Relaxed structures from a DFT study of a Si vacancy near the interface of SiO2 on 4H-SiC(11-20)

They can include metastable forms and reference structures, such as a clean host or a free molecule. Learned potentials proposed many of the starting structures, and made any amorphous part.

A periodic cell (C80H4O57Si105, charge -1, net moment 3 μB), relaxed in r2SCAN:
246
Lattice="10.6618 0 0 0 10.0772 0 0.455 0.5969 26.1351" pbc="T T T"
C 8.098 2.119 0.529
Si 2.8 0.16 0.628
C 2.82 2.084 0.59
C 6.413 9.524 0.623
Si 8.115 0.215 0.721
Si 4.567 5.194 0.734
C 4.546 7.083 0.662
C 10.044 7.227 0.744
Si 6.339 7.628 0.673
Si 1.015 2.639 0.777
Si 6.324 2.729 0.782
C 0.928 4.535 0.789
C 6.333 4.601 0.832
Si 9.916 5.357 0.798
C 1.08 9.518 0.76
Si 1.17 7.674 0.894
Si 0.121 0.175 2.233
Si 5.443 0.154 2.175
Si 3.692 2.674 2.198
Si 9.015 2.734 2.15
C 7.264 7.112 2.23
Si 9.041 7.776 2.245
C 3.669 9.622 2.2
C 9.008 9.663 2.234
C 5.457 2.043 2.268
C 0.115 2.06 2.267
C 3.681 4.558 2.252
C 9.023 4.626 2.279
Si 1.906 5.167 2.303
Si 7.244 5.229 2.331
Si 3.714 7.717 2.26
C 1.977 7.038 2.377
C 2.789 2.064 3.748
C 8.128 2.093 3.727
C 6.351 9.62 3.733
Si 2.796 0.171 3.76
Si 8.122 0.199 3.771
Si 1.007 2.685 3.807
Si 6.346 2.687 3.801
C 1.012 4.567 3.83
C 6.346 4.578 3.838
Si 4.574 5.205 3.803
Si 9.904 5.218 3.823
C 4.606 7.104 3.782
C 9.909 7.12 3.791
Si 1.03 7.723 3.836
Si 6.375 7.736 3.784
C 1.022 9.614 3.77
Si 0.127 0.171 5.322
Si 5.46 0.169 5.303
C 0.122 2.063 5.333
C 5.459 2.065 5.328
Si 3.68 2.688 5.309
Si 9.01 2.698 5.307
C 3.685 4.578 5.335
C 9.015 4.585 5.345
C 7.246 7.11 5.326
Si 3.695 7.727 5.325
Si 9.017 7.737 5.335
C 3.683 9.617 5.299
C 9.007 9.629 5.306
Si 1.911 5.208 5.359
Si 7.237 5.216 5.378
C 1.916 7.103 5.356
C 2.79 2.066 6.843
C 8.117 2.069 6.842
C 6.344 9.617 6.843
Si 2.793 0.169 6.852
Si 8.119 0.173 6.856
Si 1.012 2.69 6.878
Si 6.342 2.694 6.878
C 1.024 4.579 6.888
C 6.348 4.582 6.921
Si 4.575 5.211 6.886
Si 9.907 5.218 6.882
C 4.579 7.103 6.851
C 9.907 7.112 6.865
Si 1.022 7.729 6.887
Si 6.353 7.725 6.883
C 1.014 9.619 6.856
C 5.448 2.074 8.403
C 10.777 2.066 8.409
Si 3.676 2.692 8.392
Si 9.003 2.694 8.395
C 3.703 4.579 8.427
C 9.014 4.578 8.393
Si 1.905 5.216 8.437
C 1.913 7.108 8.411
C 7.239 7.103 8.41
Si 3.702 7.722 8.399
Si 9.005 7.728 8.416
C 3.679 9.614 8.384
C 9.004 9.618 8.386
Si 10.778 10.248 8.402
Si 5.454 10.251 8.395
Si 7.253 5.222 8.475
C 2.77 2.059 9.906
C 8.111 2.062 9.919
Si 9.839 5.221 9.947
C 4.605 7.098 9.905
C 9.897 7.103 9.938
Si 1.004 7.726 9.949
C 0.999 9.622 9.937
C 6.336 9.658 9.923
Si 2.779 10.24 9.925
Si 8.11 10.249 9.926
Si 0.994 2.695 9.96
Si 6.344 2.68 9.96
C 0.977 4.58 9.964
Si 4.626 5.218 9.976
Si 6.424 7.762 10.042
C 6.453 4.583 10.104
Si 3.656 2.682 11.435
C 8.816 4.585 11.444
Si 3.712 7.708 11.422
C 5.426 2.069 11.487
C 10.754 2.091 11.513
Si 8.97 2.684 11.463
C 3.676 4.561 11.453
C 7.241 4.769 11.452
Si 1.911 5.216 11.473
C 1.928 7.105 11.456
Si 8.902 7.762 11.458
C 3.672 9.601 11.454
C 8.994 9.659 11.455
Si 5.435 10.26 11.459
Si 10.762 10.259 11.478
C 6.474 4.579 12.808
Si 6.466 7.774 12.795
C 2.72 2.031 12.908
Si 4.645 5.168 12.934
Si 9.883 5.244 12.932
C 4.686 7.032 12.868
C 8.077 2.045 13.001
Si 6.331 2.683 13.029
C 1.039 4.621 13.019
C 9.939 7.114 12.981
Si 1.053 7.74 12.992
C 0.99 9.619 13.007
C 6.301 9.667 12.984
Si 2.759 10.226 12.987
Si 8.076 10.231 12.986
Si 1.002 2.727 13.056
Si 3.561 2.594 14.421
Si 8.966 2.734 14.436
Si 7.308 5.313 14.364
C 7.264 7.159 14.443
Si 3.889 7.668 14.363
C 3.741 4.497 14.536
C 9.037 4.609 14.459
C 2.089 7.206 14.506
Si 9.015 7.7 14.496
C 3.728 9.514 14.473
C 8.985 9.556 14.464
Si 10.692 10.212 14.509
C 5.347 2.043 14.577
C 10.71 2.034 14.586
Si 1.985 5.333 14.555
Si 5.453 10.219 14.569
H 8.491 9.924 15.371
H 2.846 2.107 15.616
O 6.427 4.948 15.691
O 4.767 7.243 15.716
O 0.964 5.055 15.797
O 9.7 6.931 15.838
O 3.071 9.463 15.803
O 6.205 9.452 15.823
O 5.409 2.675 15.911
Si 4.978 4.285 15.941
Si 10.015 5.324 15.884
Si 6.308 7.8 15.916
Si 1.794 8.396 15.934
O 0.572 9.46 15.859
O 0.33 2.428 15.999
O 8.439 2.355 15.965
Si 9.676 2.822 16.932
O 9.608 4.443 17.203
O 1.665 7.598 17.332
O 4.414 4.662 17.402
O 6.943 7.462 17.394
O 9.665 2.092 18.342
Si 1.725 7.795 18.925
Si 7.166 8.095 18.877
Si 4.571 4.309 18.959
O 8.604 8.861 18.96
O 5.863 9.03 19.128
O 3.292 8.074 19.218
O 3.958 2.867 19.274
O 0.62 8.911 19.338
O 6.131 4.305 19.359
O 3.781 10.471 19.603
O 1.41 6.472 19.82
Si 4.419 9.034 19.841
Si 9.32 2.119 19.911
O 3.786 5.372 19.871
Si 9.827 9.206 19.985
O 7.203 7.063 20.122
Si 3.313 1.764 20.229
O 7.771 2.447 20.185
O 1.712 1.959 20.252
O 9.689 0.66 20.45
O 10.184 3.207 20.735
Si 6.88 3.696 20.658
Si 2.49 5.712 20.769
Si 1.01 2.974 21.299
O 7.744 4.867 21.338
O 1.794 4.385 21.361
O 9.724 8.41 21.383
O 4.598 8.66 21.406
Si 7.179 6.356 21.576
O 3.723 1.803 21.791
O 5.809 3.259 21.765
O 3.023 6.616 22.011
O 5.66 6.37 22.154
Si 4.412 7.379 22.377
Si 4.998 2.218 22.673
O 8.108 7.012 22.725
O 1.025 2.317 22.79
Si 8.987 8.363 22.814
O 5.896 0.931 22.992
O 7.99 9.589 23.129
Si 7.189 0.668 23.929
O 8.073 2.033 23.936
O 4.403 7.898 23.906
O 4.525 2.906 24.043
O 10.128 8.286 23.967
O 10.037 3.774 24.052
Si 0.859 3.142 24.169
O 2.222 4.035 24.348
O 7.589 4.567 24.447
Si 8.641 3.308 24.759
Si 3.635 3.673 25.134
Si 3.96 8.351 25.384
Si 10.297 8.981 25.412
O 6.472 10.471 25.385
O 4.319 5.099 25.542
Si 7.764 5.796 25.524
O 7.446 7.419 25.474
O 0.963 9.957 25.531
O 3.868 9.991 25.485
O 9.143 10.117 25.53
O 0.76 2.457 25.638
O 9.375 5.649 25.692
O 2.47 7.746 25.707
H 6.01 2.89 25.751
H 1.91 5.532 26.055

A periodic cell (C80H4O57Si105, charge -4), relaxed in r2SCAN:
246
Lattice="10.6618 0 0 0 10.0772 0 0.455 0.5969 26.1351" pbc="T T T"
C 8.095 2.114 0.507
Si 2.799 0.151 0.622
C 2.814 2.076 0.571
C 4.545 7.076 0.646
C 6.411 9.519 0.608
Si 8.112 0.209 0.714
Si 4.563 5.186 0.717
C 10.042 7.221 0.727
Si 6.338 7.623 0.661
C 1.079 9.512 0.748
Si 1.009 2.632 0.767
Si 6.32 2.724 0.764
C 0.923 4.529 0.762
C 6.329 4.596 0.794
Si 9.911 5.349 0.784
Si 1.167 7.667 0.888
Si 9.011 2.729 2.146
Si 5.441 0.148 2.167
Si 0.12 0.168 2.23
C 5.452 2.036 2.238
C 0.11 2.053 2.247
Si 3.687 2.667 2.19
C 3.675 4.551 2.221
C 7.263 7.106 2.203
Si 9.039 7.769 2.238
C 3.667 9.614 2.182
C 9.007 9.657 2.215
C 9.018 4.62 2.252
Si 1.902 5.158 2.29
Si 7.239 5.222 2.303
Si 3.712 7.71 2.256
C 1.975 7.03 2.358
C 2.783 2.057 3.723
C 8.123 2.086 3.704
C 6.349 9.614 3.708
Si 2.793 0.165 3.757
Si 8.119 0.193 3.767
Si 1.002 2.679 3.802
Si 6.34 2.683 3.787
C 1.008 4.559 3.801
C 6.34 4.571 3.78
Si 4.57 5.195 3.788
Si 9.9 5.21 3.814
C 4.605 7.097 3.761
C 9.908 7.113 3.768
Si 1.029 7.716 3.832
Si 6.373 7.73 3.773
C 1.02 9.606 3.752
Si 0.122 0.167 5.322
Si 5.458 0.167 5.3
C 0.117 2.056 5.311
C 5.454 2.058 5.295
Si 3.677 2.683 5.305
Si 9.004 2.695 5.309
C 3.677 4.571 5.299
C 9.008 4.58 5.312
Si 7.231 5.203 5.336
C 1.915 7.096 5.335
C 7.247 7.102 5.289
Si 3.694 7.719 5.325
Si 9.014 7.73 5.33
C 3.68 9.609 5.279
C 9.005 9.623 5.286
Si 1.903 5.198 5.352
C 2.781 2.059 6.819
C 8.116 2.065 6.825
C 6.356 4.581 6.82
C 4.58 7.096 6.83
C 9.904 7.104 6.84
C 1.01 9.613 6.838
C 6.345 9.607 6.813
Si 2.789 0.167 6.853
Si 8.116 0.173 6.859
Si 1.006 2.689 6.879
Si 6.336 2.7 6.873
C 1 4.574 6.851
Si 4.584 5.196 6.873
Si 9.888 5.205 6.886
Si 1.016 7.722 6.884
Si 6.358 7.718 6.867
C 5.442 2.045 8.363
C 10.78 2.064 8.398
Si 3.686 2.698 8.386
Si 8.998 2.703 8.414
C 3.659 4.579 8.362
C 9.011 4.577 8.387
Si 1.912 5.2 8.409
C 1.91 7.1 8.385
C 7.242 7.099 8.368
Si 3.691 7.714 8.397
Si 9.005 7.717 8.414
C 3.673 9.604 8.363
C 9.005 9.614 8.373
Si 10.776 10.249 8.409
Si 5.45 10.254 8.385
Si 7.215 5.192 8.463
C 6.274 4.528 9.801
C 2.784 2.055 9.897
C 8.111 2.068 9.919
C 1.041 4.584 9.918
Si 4.633 5.186 9.938
C 4.582 7.093 9.892
C 9.917 7.101 9.912
Si 1.01 7.718 9.939
C 1.012 9.613 9.922
C 6.326 9.629 9.89
Si 2.787 10.242 9.925
Si 8.105 10.259 9.937
Si 1.01 2.704 9.969
Si 6.342 2.755 9.951
Si 9.88 5.191 9.983
Si 6.384 7.703 9.968
Si 3.682 2.687 11.443
C 7.274 7.249 11.429
Si 3.705 7.696 11.428
C 9.027 9.636 11.446
C 5.44 2.066 11.474
C 10.781 2.063 11.509
Si 8.99 2.765 11.466
C 9.163 4.537 11.46
C 3.692 4.558 11.46
Si 1.929 5.197 11.486
C 1.919 7.1 11.456
Si 8.984 7.713 11.457
C 3.672 9.595 11.45
Si 5.446 10.259 11.458
Si 10.776 10.268 11.477
C 2.737 2.033 12.928
Si 9.908 5.212 12.924
C 4.638 7.024 12.895
Si 6.4 7.707 12.894
C 8.071 2.043 12.993
Si 4.628 5.135 13.013
C 9.943 7.107 13.001
Si 1.046 7.731 13.003
C 0.997 9.612 13.014
C 6.283 9.635 13.008
Si 2.764 10.232 12.988
Si 8.066 10.231 12.968
Si 1.016 2.739 13.051
Si 6.313 2.716 13.053
C 1.086 4.631 13.078
C 6.253 4.474 13.277
Si 8.951 2.741 14.419
Si 3.85 7.663 14.376
Si 3.565 2.604 14.458
C 9.029 4.606 14.489
Si 7.25 5.277 14.488
C 2.06 7.203 14.534
C 7.248 7.154 14.491
Si 8.996 7.69 14.498
C 3.718 9.505 14.476
C 8.976 9.55 14.456
Si 10.678 10.216 14.496
C 5.336 2.001 14.588
C 10.704 2.035 14.575
C 3.678 4.509 14.621
Si 1.977 5.311 14.612
Si 5.442 10.216 14.583
H 8.475 9.93 15.352
H 2.859 2.085 15.649
O 4.733 7.259 15.745
O 3.041 9.486 15.809
O 5.54 2.738 15.855
Si 5.065 4.333 15.901
O 0.937 5.087 15.862
Si 9.987 5.322 15.892
O 9.672 6.936 15.868
Si 6.286 7.791 15.928
Si 1.769 8.416 15.914
O 6.178 9.444 15.859
O 0.542 9.476 15.875
O 8.446 2.329 15.97
O 0.339 2.431 15.998
O 6.49 5.122 16.004
Si 9.679 2.827 16.905
O 9.596 4.434 17.238
O 1.66 7.639 17.344
O 4.373 4.596 17.388
O 6.907 7.512 17.445
O 9.68 2.08 18.332
Si 4.574 4.259 18.913
Si 1.737 7.798 18.919
Si 7.154 8.156 18.887
O 8.605 8.906 18.985
O 3.325 7.994 19.244
O 5.861 9.111 19.185
O 4.115 2.755 19.265
O 6.121 4.364 19.376
O 0.651 8.929 19.38
O 3.626 10.397 19.648
O 1.395 6.481 19.823
Si 9.318 2.13 19.881
O 3.711 5.227 19.879
Si 4.399 9.023 19.853
Si 9.844 9.232 19.989
O 7.193 7.13 20.15
Si 3.324 1.761 20.216
O 1.745 2.083 20.217
O 7.767 2.463 20.167
O 9.707 0.686 20.467
Si 6.881 3.718 20.639
O 10.162 3.22 20.731
Si 2.462 5.702 20.764
Si 0.988 3.014 21.297
O 7.756 4.888 21.319
O 1.703 4.45 21.44
O 9.732 8.426 21.385
O 4.6 8.662 21.423
Si 7.183 6.372 21.567
O 3.736 1.803 21.781
O 5.835 3.271 21.771
O 3.036 6.609 21.99
O 5.668 6.365 22.16
Si 4.415 7.372 22.375
Si 5.011 2.226 22.659
O 8.117 7.012 22.724
O 1.018 2.305 22.768
Si 8.991 8.366 22.808
O 5.906 0.935 22.976
O 7.987 9.588 23.117
Si 7.194 0.67 23.92
O 8.082 2.032 23.915
O 4.399 7.884 23.903
O 4.526 2.902 24.028
O 10.041 3.769 24.034
O 10.131 8.29 23.959
Si 0.861 3.133 24.152
O 2.226 4.02 24.323
O 7.599 4.565 24.416
Si 8.645 3.305 24.751
Si 3.633 3.662 25.127
O 7.441 7.418 25.448
Si 3.957 8.345 25.382
Si 10.295 8.978 25.411
O 6.472 10.472 25.367
O 4.313 5.095 25.515
Si 7.761 5.794 25.5
O 0.957 9.957 25.515
O 3.863 9.986 25.467
O 9.137 10.114 25.512
O 0.76 2.45 25.617
H 6.017 2.892 25.721
O 9.374 5.653 25.665
O 2.463 7.745 25.689
H 1.906 5.525 26.03

A periodic cell (C80H4O57Si105, charge -3, net moment 1 μB), relaxed in r2SCAN:
246
Lattice="10.6618 0 0 0 10.0772 0 0.455 0.5969 26.1351" pbc="T T T"
C 8.095 2.115 0.508
Si 2.798 0.153 0.619
C 2.814 2.078 0.572
C 4.544 7.078 0.647
C 6.41 9.52 0.606
Si 8.111 0.21 0.711
Si 4.562 5.187 0.714
C 10.041 7.222 0.727
Si 6.337 7.624 0.657
C 1.078 9.514 0.747
Si 1.009 2.633 0.765
Si 6.32 2.725 0.761
C 0.923 4.53 0.763
C 6.328 4.598 0.794
Si 9.91 5.351 0.78
Si 1.166 7.669 0.886
Si 9.01 2.73 2.141
Si 5.44 0.15 2.163
Si 0.119 0.17 2.226
C 5.452 2.038 2.239
C 0.11 2.055 2.248
Si 3.687 2.668 2.186
C 3.675 4.552 2.223
C 7.262 7.108 2.203
Si 9.038 7.77 2.234
C 3.666 9.616 2.183
C 9.006 9.659 2.216
C 9.018 4.621 2.252
Si 1.902 5.16 2.287
Si 7.238 5.223 2.299
Si 3.712 7.711 2.252
C 1.974 7.032 2.359
C 2.783 2.058 3.725
C 8.123 2.088 3.705
C 6.348 9.615 3.709
Si 2.793 0.166 3.753
Si 8.119 0.195 3.762
Si 1.002 2.68 3.798
Si 6.339 2.684 3.782
C 1.007 4.561 3.803
C 6.339 4.572 3.782
Si 4.569 5.197 3.784
Si 9.9 5.212 3.808
C 4.604 7.098 3.762
C 9.908 7.115 3.769
Si 1.029 7.718 3.828
Si 6.372 7.731 3.767
C 1.019 9.608 3.753
Si 0.123 0.168 5.317
Si 5.458 0.167 5.294
C 0.117 2.059 5.313
C 5.454 2.059 5.296
Si 3.677 2.683 5.3
Si 9.004 2.696 5.302
C 3.677 4.573 5.301
C 9.008 4.581 5.311
Si 1.903 5.2 5.345
Si 7.229 5.205 5.33
C 1.914 7.098 5.337
C 7.246 7.103 5.29
Si 3.695 7.721 5.32
Si 9.014 7.733 5.322
C 3.68 9.611 5.28
C 9.005 9.626 5.287
Si 2.791 0.167 6.848
C 2.782 2.061 6.821
C 8.116 2.068 6.827
C 6.353 4.581 6.822
C 4.58 7.097 6.831
C 9.905 7.108 6.84
C 1.011 9.616 6.84
C 6.345 9.608 6.815
Si 8.116 0.174 6.852
Si 1.007 2.69 6.872
Si 6.333 2.698 6.867
C 1.003 4.576 6.854
Si 4.579 5.197 6.868
Si 9.89 5.209 6.871
Si 1.019 7.726 6.879
Si 6.358 7.719 6.859
C 5.442 2.042 8.367
C 10.78 2.068 8.399
Si 3.684 2.695 8.382
Si 8.998 2.701 8.403
C 3.662 4.579 8.372
C 9.01 4.581 8.38
Si 1.912 5.206 8.405
Si 7.21 5.191 8.448
C 1.913 7.104 8.388
C 7.244 7.098 8.366
Si 3.697 7.715 8.394
Si 9.005 7.725 8.401
C 3.674 9.605 8.366
C 9.006 9.619 8.372
Si 5.451 10.249 8.382
Si 10.778 10.252 8.402
C 6.295 4.527 9.812
C 2.782 2.059 9.899
C 8.107 2.066 9.916
Si 6.333 2.749 9.944
C 1.03 4.586 9.929
Si 4.641 5.184 9.939
Si 9.892 5.226 9.927
C 4.59 7.091 9.894
C 9.921 7.114 9.91
Si 1.021 7.729 9.937
C 1.012 9.624 9.926
C 6.33 9.622 9.896
Si 2.79 10.244 9.922
Si 8.104 10.252 9.931
Si 1.01 2.703 9.96
Si 6.393 7.696 9.961
Si 3.68 2.687 11.442
C 7.3 7.232 11.432
Si 3.713 7.698 11.428
C 9.027 9.645 11.448
C 5.439 2.064 11.474
C 10.772 2.088 11.511
Si 8.966 2.707 11.467
C 9.208 4.526 11.46
C 3.694 4.559 11.461
Si 1.936 5.207 11.485
C 1.923 7.105 11.457
Si 9.001 7.73 11.458
C 3.673 9.597 11.451
Si 5.446 10.257 11.457
Si 10.776 10.273 11.477
C 2.733 2.036 12.926
C 4.647 7.023 12.894
Si 6.41 7.701 12.903
C 8.068 2.042 12.998
Si 4.638 5.134 13.01
Si 9.927 5.245 12.979
C 9.949 7.122 13.008
Si 1.058 7.742 13.007
C 0.997 9.623 13.012
C 6.288 9.629 13.003
Si 2.767 10.234 12.988
Si 8.066 10.226 12.975
Si 1.016 2.738 13.06
Si 6.306 2.715 13.054
C 1.081 4.632 13.069
C 6.279 4.478 13.248
Si 8.952 2.742 14.428
Si 3.857 7.665 14.377
Si 3.565 2.603 14.458
C 9.03 4.612 14.496
Si 7.244 5.276 14.495
C 2.065 7.207 14.533
C 7.252 7.152 14.498
Si 8.996 7.698 14.515
C 3.719 9.506 14.474
C 8.977 9.555 14.462
Si 10.681 10.219 14.503
C 5.336 2.001 14.585
C 10.704 2.039 14.582
C 3.685 4.509 14.614
Si 1.983 5.32 14.616
Si 5.444 10.213 14.584
H 8.477 9.938 15.359
H 2.855 2.087 15.648
O 4.736 7.259 15.744
O 3.046 9.488 15.806
O 5.531 2.734 15.854
Si 5.048 4.327 15.926
O 0.939 5.083 15.856
Si 9.99 5.324 15.91
O 9.678 6.936 15.871
Si 6.287 7.793 15.94
Si 1.776 8.417 15.926
O 6.182 9.445 15.855
O 0.548 9.475 15.872
O 8.442 2.336 15.97
O 0.333 2.433 16
O 6.476 5.111 15.993
Si 9.674 2.822 16.919
O 9.595 4.432 17.241
O 1.661 7.633 17.345
O 4.36 4.595 17.397
O 6.913 7.505 17.444
O 9.671 2.073 18.337
Si 4.565 4.263 18.93
Si 1.736 7.795 18.926
Si 7.155 8.146 18.896
O 8.606 8.894 18.983
O 3.321 8.001 19.239
O 5.861 9.098 19.179
O 4.08 2.769 19.273
O 6.119 4.348 19.368
O 0.647 8.925 19.375
O 3.645 10.403 19.639
O 1.395 6.475 19.823
Si 9.312 2.122 19.892
O 3.723 5.253 19.884
Si 4.401 9.021 19.854
Si 9.842 9.224 19.993
O 7.192 7.116 20.15
Si 3.313 1.754 20.224
O 1.73 2.055 20.224
O 7.761 2.454 20.169
O 9.701 0.677 20.469
Si 6.874 3.709 20.64
O 10.16 3.216 20.732
Si 2.462 5.701 20.77
Si 0.985 3.002 21.298
O 7.747 4.878 21.322
O 1.713 4.434 21.428
O 9.73 8.415 21.386
O 4.597 8.658 21.422
Si 7.178 6.363 21.573
O 3.726 1.793 21.787
O 5.819 3.264 21.764
O 3.028 6.61 21.997
O 5.662 6.361 22.161
Si 4.411 7.369 22.377
Si 5.003 2.219 22.659
O 8.113 7.006 22.727
O 1.013 2.302 22.772
Si 8.988 8.359 22.809
O 5.903 0.931 22.974
O 7.987 9.583 23.118
Si 7.192 0.667 23.917
O 8.079 2.029 23.915
O 4.399 7.884 23.904
O 4.526 2.899 24.03
O 10.039 3.77 24.035
O 10.13 8.285 23.96
Si 0.858 3.132 24.153
O 2.224 4.019 24.324
O 7.595 4.563 24.417
Si 8.642 3.304 24.746
Si 3.632 3.663 25.123
O 7.44 7.419 25.448
Si 3.956 8.347 25.38
Si 10.295 8.979 25.407
O 6.471 10.472 25.367
O 4.312 5.095 25.516
Si 7.76 5.794 25.497
O 0.958 9.957 25.516
O 3.863 9.987 25.469
O 9.138 10.114 25.513
O 0.757 2.45 25.62
H 6.014 2.891 25.722
O 9.372 5.654 25.665
O 2.463 7.745 25.691
H 1.906 5.525 26.03

A periodic cell (C80H4O57Si105, charge -3, net moment 1 μB), relaxed in r2SCAN:
246
Lattice="10.6618 0 0 0 10.0772 0 0.455 0.5969 26.1351" pbc="T T T"
C 8.097 2.118 0.514
Si 2.8 0.156 0.624
C 2.816 2.08 0.577
C 6.412 9.522 0.612
Si 8.114 0.213 0.717
Si 4.564 5.19 0.719
C 4.546 7.08 0.652
C 10.043 7.225 0.733
Si 6.339 7.626 0.663
Si 1.011 2.636 0.77
Si 6.322 2.728 0.767
C 0.925 4.533 0.768
C 6.331 4.6 0.8
Si 9.913 5.354 0.785
C 1.08 9.516 0.753
Si 1.169 7.672 0.891
Si 9.013 2.733 2.146
Si 0.121 0.173 2.231
Si 5.442 0.153 2.168
C 5.454 2.041 2.245
Si 3.689 2.671 2.191
C 3.677 4.555 2.228
C 7.264 7.11 2.209
Si 9.041 7.773 2.24
C 3.668 9.619 2.188
C 9.008 9.661 2.221
C 0.112 2.058 2.254
C 9.02 4.624 2.258
Si 1.904 5.163 2.292
Si 7.24 5.226 2.305
Si 3.714 7.714 2.257
C 1.976 7.035 2.364
C 2.785 2.061 3.73
C 8.125 2.091 3.711
C 6.35 9.618 3.715
Si 2.795 0.169 3.758
Si 8.121 0.198 3.768
Si 1.004 2.683 3.803
Si 6.342 2.687 3.788
C 1.01 4.564 3.807
C 6.341 4.575 3.788
Si 4.571 5.2 3.789
Si 9.902 5.215 3.814
C 4.606 7.101 3.767
C 9.91 7.118 3.775
Si 1.03 7.721 3.833
Si 6.374 7.734 3.771
C 1.021 9.611 3.758
Si 0.125 0.172 5.322
Si 5.459 0.172 5.298
C 0.119 2.061 5.318
C 5.456 2.063 5.303
Si 3.678 2.687 5.305
Si 9.006 2.699 5.308
C 3.679 4.576 5.305
C 9.01 4.585 5.318
Si 7.232 5.207 5.335
C 1.915 7.101 5.341
C 7.248 7.106 5.294
Si 3.695 7.724 5.323
Si 9.016 7.735 5.328
C 3.682 9.614 5.286
C 9.006 9.628 5.293
Si 1.904 5.202 5.351
C 2.784 2.064 6.826
C 8.119 2.071 6.833
C 6.357 4.584 6.828
C 4.581 7.101 6.835
C 9.905 7.11 6.847
C 1.012 9.618 6.845
C 6.347 9.613 6.821
Si 2.792 0.172 6.852
Si 8.119 0.179 6.858
Si 1.008 2.693 6.879
Si 6.339 2.701 6.873
C 1.003 4.579 6.858
Si 4.583 5.199 6.872
Si 9.89 5.209 6.884
Si 1.019 7.728 6.883
Si 6.358 7.724 6.856
C 5.449 2.053 8.379
C 10.782 2.07 8.405
Si 3.685 2.7 8.389
Si 9 2.708 8.413
C 3.661 4.581 8.369
C 9.013 4.585 8.393
Si 1.912 5.203 8.409
C 1.912 7.104 8.39
C 7.245 7.104 8.366
Si 3.689 7.721 8.391
Si 9.012 7.728 8.408
C 3.676 9.61 8.37
C 9.007 9.623 8.38
Si 5.452 10.258 8.386
Si 10.781 10.256 8.408
Si 7.216 5.194 8.454
C 6.282 4.557 9.819
C 2.785 2.06 9.905
C 8.112 2.079 9.928
C 1.042 4.587 9.926
Si 4.624 5.187 9.938
C 4.578 7.097 9.895
C 9.927 7.108 9.914
Si 1.024 7.726 9.94
Si 6.358 7.708 9.916
C 1.013 9.621 9.931
C 6.335 9.624 9.907
Si 2.789 10.248 9.928
Si 8.111 10.268 9.937
Si 1.01 2.707 9.97
Si 6.342 2.768 9.959
Si 9.89 5.2 9.977
Si 3.68 2.69 11.448
C 7.285 7.301 11.433
Si 3.704 7.703 11.435
C 5.443 2.071 11.481
C 10.772 2.077 11.516
Si 8.982 2.778 11.475
C 3.693 4.562 11.467
C 9.157 4.571 11.469
Si 1.931 5.2 11.493
C 1.924 7.104 11.463
Si 9.052 7.716 11.465
C 3.674 9.6 11.457
C 9.016 9.631 11.454
Si 5.443 10.265 11.463
Si 10.779 10.273 11.483
C 2.736 2.037 12.933
Si 9.92 5.218 12.945
C 4.639 7.024 12.904
C 8.073 2.051 13
Si 4.627 5.13 13.024
C 9.954 7.114 13.015
Si 1.061 7.738 13.016
Si 6.378 7.711 12.954
C 0.998 9.618 13.019
C 6.295 9.628 13.002
Si 2.765 10.237 12.995
Si 8.074 10.239 12.982
Si 1.016 2.741 13.063
Si 6.315 2.726 13.058
C 1.089 4.633 13.085
C 6.269 4.491 13.258
Si 8.955 2.744 14.433
Si 3.849 7.664 14.392
Si 3.566 2.604 14.465
C 9.032 4.611 14.498
Si 7.25 5.27 14.502
C 2.063 7.204 14.544
C 7.253 7.152 14.508
Si 9.004 7.696 14.519
C 3.72 9.506 14.481
C 8.979 9.555 14.467
Si 10.684 10.222 14.509
C 5.34 2.004 14.586
C 10.707 2.039 14.586
C 3.684 4.508 14.63
Si 1.981 5.312 14.624
Si 5.443 10.215 14.594
H 8.481 9.938 15.365
H 2.863 2.08 15.656
O 4.737 7.259 15.752
O 3.048 9.486 15.813
O 5.543 2.733 15.855
Si 5.055 4.325 15.931
O 0.941 5.086 15.868
Si 9.991 5.321 15.909
O 9.678 6.936 15.875
Si 1.773 8.416 15.934
O 6.184 9.444 15.861
O 0.548 9.476 15.879
O 8.448 2.332 15.977
O 0.338 2.434 16.006
O 6.482 5.113 16.003
Si 6.287 7.791 15.954
Si 9.679 2.823 16.923
O 9.595 4.432 17.245
O 4.367 4.59 17.404
O 1.661 7.636 17.354
O 6.916 7.507 17.455
O 9.679 2.074 18.342
Si 4.569 4.259 18.937
Si 1.739 7.796 18.935
Si 7.159 8.15 18.907
O 8.61 8.895 18.99
O 3.327 7.998 19.244
O 5.864 9.102 19.186
O 4.097 2.76 19.279
O 6.122 4.356 19.38
O 0.652 8.928 19.383
O 3.64 10.399 19.652
O 1.396 6.479 19.833
Si 9.316 2.124 19.896
O 3.716 5.242 19.889
Si 4.403 9.02 19.862
Si 9.846 9.226 20
Si 3.318 1.754 20.231
O 1.737 2.064 20.229
O 7.765 2.457 20.171
O 7.194 7.12 20.16
O 9.703 0.679 20.476
Si 6.88 3.712 20.648
O 10.162 3.216 20.738
Si 2.462 5.7 20.778
Si 0.987 3.005 21.305
O 7.754 4.88 21.328
O 1.709 4.439 21.441
O 9.733 8.417 21.392
O 4.604 8.655 21.428
Si 7.183 6.363 21.582
O 3.73 1.798 21.794
O 5.828 3.265 21.773
O 3.034 6.608 22.003
O 5.667 6.359 22.171
Si 4.416 7.367 22.384
Si 5.009 2.221 22.666
O 8.118 7.007 22.736
O 1.015 2.301 22.778
Si 8.992 8.361 22.816
O 5.906 0.931 22.981
O 7.99 9.585 23.125
Si 7.195 0.668 23.924
O 8.082 2.031 23.921
O 4.403 7.885 23.91
O 4.53 2.901 24.037
O 10.042 3.772 24.041
O 10.134 8.287 23.966
Si 0.86 3.132 24.159
O 2.226 4.02 24.329
O 7.598 4.565 24.423
Si 8.645 3.306 24.752
Si 3.635 3.665 25.129
Si 3.958 8.349 25.385
Si 10.297 8.981 25.414
O 6.473 10.474 25.373
O 4.314 5.097 25.522
Si 7.763 5.797 25.502
O 7.442 7.421 25.454
O 0.961 9.96 25.522
O 3.865 9.989 25.474
O 9.141 10.116 25.519
O 0.76 2.452 25.626
H 6.017 2.892 25.728
O 9.375 5.657 25.671
O 2.465 7.747 25.696
H 1.908 5.527 26.035
